With ωB97M-V//r²SCAN+rVV10, we obtain for ethylene glycol adsorbed on α-cristobalite SiO2(101) with 4.9 single silanols per nm² (adsorbed without dissociation, 0.61/nm²) (remark: the same calculation in r2SCAN+rVV10 missed its lab check) an E_ads (negative for stable adsorption) of -0.97 eV. With HSE06-D3//r²SCAN+rVV10, we obtain for atomic F on mono-H-terminated Si(110) (coverage of 0.80 nm⁻²) (remark: not checked against measurements; a bond of the surface opens) an E_ads (negative for stable adsorption) of -3.22 eV and an energy of adsorption from half an isolated F2 molecule of -2.45 eV. With r²SCAN+rVV10, we obtain for SiF4(ads) on clean Mo(110) (adsorbed without dissociation, 0.89/nm²) (remark: this method missed its lab check; at best metastable, as a reacted form is lower in r2SCAN+rVV10) an E_ads (negative for stable adsorption) of -0.59 eV. Calculations on HF adsorbed on amorphous Al2O3 with 7.2 OH per nm² (coverage 0.90 per nm², intact) with r²SCAN+rVV10 (remark: not checked against measurements; one small patch, and a learned potential made the glass; the surface is metastable, as it has a lower form; at best metastable, as a reacted form is lower in r2SCAN+rVV10) yield an E_ads (negative for stable adsorption) of -0.94 eV.